DFT results

crystal, system, method, remark, result
interstitial B atom in the vicinity of the a-Al2O3/a-InGa3Zn2O8 interface, "1.4 Å into the amorphous InGa3Zn2O8 from interface 2, bonded to 4 O at charge +3, bonded to 1 Ga + 2 O at charge +1", HSE06, one site in one model; includes a wider rearrangement of the stack; the defect moves or rebonds away from this site; not converged with the cell's size; an unsure charge correction; its depth differs with its charge; this method missed its lab check, U_eff = E(q+1) + E(q−1) − 2E(q) at q = +2 -4.15 eV
interstitial C defect in the near-interface region of an Al2O3/4H-SiC(0001) stack, "3.1 Å into the amorphous Al2O3 from interface 1, the Si face, (0001), of 4H-SiC against Al2O3, bonded to 1 Al + 2 O at charge +2, bonded to 4 Al at charge -4", r2SCAN, one site in one model; includes a wider rearrangement of the stack; its depth differs with its charge; the same calculation in HSE06 missed its lab check, U_eff = E(q+1) + E(q−1) − 2E(q) at q = -1 0.28 eV
H interstitial near the nitrided SiO2/4H-SiC interface on the polar faces, "in a-SiO2 at a distance of 0.3 Å from interface 2, where the 4H-SiC (000-1) C face meets nitrided SiO2, attached to 1 N when q = +1 and 1 C when q = -1", r2SCAN, one site in one model; includes a wider rearrangement of the stack; its rebonding leaves an atom further out short of a bond; the same calculation in HSE06 missed its lab check, U_eff = E(q+1) + E(q−1) − 2E(q) at q = 0 0.24 eV
O vacancy near the interface of amorphous Al2O3 on single-layer MoS2, "distance to interface 2 = 4.8 Å, in a-Al2O3, Al coordination number 3", HISS, one site in one model; a lower structure may be missing; the same calculation in HSE06 missed its lab check, U_eff = E(q+1) + E(q−1) − 2E(q) at q = +1 0.11 eV
N on O's site near the interface of amorphous SiO2 on amorphous InGaZnO4, "5.5 Å into the amorphous SiO2 from interface 1, at a site bonded to 2 Si", TASK, one site in one model; not converged with the cell's size; the same calculation in HSE06 missed its lab check, U_eff = E(q+1) + E(q−1) − 2E(q) at q = +1 -0.39 eV
an As vacancy near the interface of Al2O3 on In-terminated InAs(001), "5.1 Å into the InAs from interface 1, the upper cation-terminated (001) face of InAs against Al2O3, at a site bonded to 4 In", r2SCAN, one site in one model; the same calculation in HSE06 missed its lab check, U_eff = E(q+1) + E(q−1) − 2E(q) at q = 0 -0.22 eV; U_eff = E(q+1) + E(q−1) − 2E(q) at q = -1 0.58 eV
As-vacancy defect close to the HfO2-on-GaAs(001) interface (GaAs termination: Ga), "distance into GaAs from interface 1 of 1.8 Å, interface 1 being the upper (001) face of GaAs with cation termination, against HfO2, neighbours 4 Ga", HSE06, one site in one model; this method missed its lab check, U_eff = E(q+1) + E(q−1) − 2E(q) at q = +2 -0.62 eV; U_eff = E(q+1) + E(q−1) − 2E(q) at q = +1 1.14 eV; U_eff = E(q+1) + E(q−1) − 2E(q) at q = 0 0.02 eV
vacant Si site near the boundary between Al2O3 and a Si(001) substrate, "3.0 Å into the Si from interface 2, the lower (001) face of Si against Al2O3, at a site bonded to 4 Si", TASK, one site in one model; includes a wider rearrangement of the stack; not converged with the cell's size; the same calculation in HSE06 missed its lab check, U_eff = E(q+1) + E(q−1) − 2E(q) at q = -2 0.62 eV
gallium substituting for hafnium near the interface of amorphous HfO2 on amorphous InGaZn4O7, "distance to interface 2 = 2.1 Å, in a-HfO2, O coordination number 8", HSE06, one site in one model; involves a charge at which the stack's own anions bond to each other; this method missed its lab check, U_eff = E(q+1) + E(q−1) − 2E(q) at q = +1 1.31 eV; U_eff = E(q+1) + E(q−1) − 2E(q) at q = 0 -1.14 eV
S_O near the amorphous HfO2/MoS2 monolayer heterointerface, "distance to interface 2 = 0.9 Å, in a-HfO2, Hf coordination number 3", r2SCAN+rVV10, one site in one model; a nearby site is lower; a lower state of another sort isn't counted; includes a wider rearrangement of the stack; not converged with the cell's size; the same calculation in HSE06 missed its lab check, U_eff = E(q+1) + E(q−1) − 2E(q) at q = +3 -1.40 eV; U_eff = E(q+1) + E(q−1) − 2E(q) at q = +2 1.81 eV
interstitial H atom in the vicinity of the a-La2O3/a-HfO2 interface, "depth of 3.8 Å in amorphous HfO2 from interface 1, 1 O neighbor(s) in charge state +1, 2 Hf and 2 La neighbor(s) in charge state -1", TASK, one site in one model; its depth differs with its charge; the same calculation in HSE06 missed its lab check, U_eff = E(q+1) + E(q−1) − 2E(q) at q = 0 -4.28 eV
interstitial O atom in the vicinity of the a-HfO2/a-InGa3Zn2O8 interface, "depth of 0.7 Å in amorphous HfO2 from interface 1, 1 O neighbor(s) in charge state +2, 2 Hf and 2 Zn neighbor(s) in charge state -2", HISS, one site in one model; includes a wider rearrangement of the stack; not converged with the cell's size; its depth differs with its charge; the same calculation in HSE06 missed its lab check, U_eff = E(q+1) + E(q−1) − 2E(q) at q = +1 -0.09 eV; U_eff = E(q+1) + E(q−1) − 2E(q) at q = 0 1.14 eV
interstitial O atom in the vicinity of the a-ZrO2/a-Al2O3 interface, "a-Al2O3 side, 2.6 Å from interface 2, nearest neighbors 2 Al and 1 O (q = +2), 3 Al (q = -2)", HSE06, one site in one model; this method missed its lab check, U_eff = E(q+1) + E(q−1) − 2E(q) at q = +1 -0.67 eV
O interstitial near the m-ZrO2(001)/a-SiO2 interface, "4.1 Å deep in the amorphous SiO2 measured from interface #1, number of Si bonds 2 for charge 0 e and 2 for charge -2 e", TASK, one site in one model; includes a wider rearrangement of the stack; the defect moves or rebonds away from this site; not converged with the cell's size; its depth differs with its charge; the same calculation in HSE06 missed its lab check, U_eff = E(q+1) + E(q−1) − 2E(q) at q = -1 -1.00 eV
interstitial O atom in the vicinity of the a-HfO2/a-In3GaZn2O8 interface, "a-HfO2 side, 5.9 Å from interface 1, nearest neighbors 2 Hf and 1 O (q = +2), 3 Hf (q = -2)", HSE06, one site in one model; includes a wider rearrangement of the stack; the defect moves or rebonds away from this site; not converged with the cell's size; its depth differs with its charge; this method missed its lab check, U_eff = E(q+1) + E(q−1) − 2E(q) at q = -1 -0.60 eV
O vacancy close to the In0.5Ga0.5As(110)/Al2O3 interface, "4.2 Å into the amorphous Al2O3 from interface 2, the lower (110) face of In0.5Ga0.5As against Al2O3, at a site bonded to 3 Al", r2SCAN, one site in one model; includes a wider rearrangement of the stack; a lower structure may be missing; the same calculation in HSE06 missed its lab check, U_eff = E(q+1) + E(q−1) − 2E(q) at q = +1 -0.36 eV
near-interfacial H_i defect in the SiO2-on-Si(001) structure (model #2), "7.0 Å from interface 2 into the Si, q = +1: bonded to 2 Si, q = -1: bonded to 1 Si", HSE06, one site in one model; its depth differs with its charge; this method missed its lab check, U_eff = E(q+1) + E(q−1) − 2E(q) at q = 0 -0.17 eV
an interstitial O2 molecule in amorphous In-Ga-Zn oxide (In:Ga:Zn = 5:1:3), mean over sites beside voids, r2SCAN, "a learned potential made the glass; not checked against measurements, and a related check on crystals missed", effective correlation energy U 0.40 eV
O vacancy near the interface of amorphous Al2O3 on single-layer WSe2, "distance to interface 1 = 2.1 Å, in a-Al2O3, Al coordination number 3", r2SCAN+rVV10, one site in one model; not converged with the cell's size; a lower structure may be missing; the same calculation in HSE06 missed its lab check, U_eff = E(q+1) + E(q−1) − 2E(q) at q = +1 -0.65 eV
V_Al near the interfaces of SiO2 on polar-terminated Al0.25Ga0.75N, "5.9 Å into the Al0.25Ga0.75N from interface 1, the metal face, (0001), of Al0.25Ga0.75N against SiO2, site bonded to 4 N", TASK, one site in one model; not converged with the cell's size; an unsure charge correction; the same calculation in HSE06 missed its lab check, U_eff = E(q+1) + E(q−1) − 2E(q) at q = -2 0.51 eV
vacant Si site near the boundary between Si3N4 and a Si(111) substrate, "Si side of interface 1, 0.7 Å in, 1×N + 3×Si bonding", r2SCAN, one site in one model; a nearby site is lower; a lower state of another sort isn't counted; the defect moves or rebonds away from this site; includes a wider rearrangement of the stack; the same calculation in HSE06 missed its lab check, U_eff = E(q+1) + E(q−1) − 2E(q) at q = +1 -0.03 eV; U_eff = E(q+1) + E(q−1) − 2E(q) at q = 0 0.49 eV
phosphorus vacancy near the heterointerface of pseudomorphic In0.5Ga0.5P grown on GaAs(001), "d_int = 3.5 Å in In0.5Ga0.5P (interface #1), 1NN shell: 2 Ga, 2 In", r2SCAN, one site in one model; includes a wider rearrangement of the stack; the same calculation in HSE06 missed its lab check, U_eff = E(q+1) + E(q−1) − 2E(q) at q = -1 0.43 eV
O interstitial in 1:4:1 (In:Ga:Zn) amorphous In-Ga-Zn oxide, "site whose q = 0 relaxed structure is a peroxide, cation distances 1.92 Å (Ga) and 1.95 Å (Ga) for one O, 2.03 Å (Ga) and 2.06 Å (Zn) for the other", DD-PBE0, "a learned potential made the glass; not checked against measurements, and a related check on crystals missed; a single hole may be bound too weakly; one site in one model; includes a lasting rearrangement of the glass", effective correlation energy U -0.81 eV
interstitial O near the interface of amorphous HfO2 on amorphous SiO2, "4.0 Å into the amorphous SiO2 from interface 1, bonded to 2 O at charge +2, bonded to 3 Hf at charge -2", HSE06, one site in one model; the defect moves or rebonds away from this site; not converged with the cell's size; its depth differs with its charge; this method missed its lab check, U_eff = E(q+1) + E(q−1) − 2E(q) at q = -1 -0.83 eV